Zn$_{7}$PdCa$_{2}$ [P$\bar{4}$m2, No. 115], neutral B interstitial, 30 atoms per supercell, pure elements as reference by optB86b-vdW (remark: doubtful: it includes the strain energy of another functional's geometry) -> formation energy 1.47 eV
silver aluminum oxide [I$\bar{4}$2d, No. 122], neutral interstitial O, 32 atoms per supercell, pure elements as reference by HSE06 (remark: doubtful: it includes the strain energy of another functional's geometry) -> formation energy 2.65 eV
Pt3S2Se2Te2 [P3m1], neutral Te-on-Pt antisite (next to 3 S and 3 Se), 36-atom cell, from the pure elements by LDA (remark: doubtful: it includes the strain energy of another functional's geometry) -> formation energy 1.21 eV
Nb$_{8}$AsP$_{7}$ [Amm2, No. 38], neutral interstitial Nb, 32 atoms per supercell, pure elements as reference by r2SCAN+SOC (remark: doubtful: it includes the strain energy of another functional's geometry) -> formation energy 5.99 eV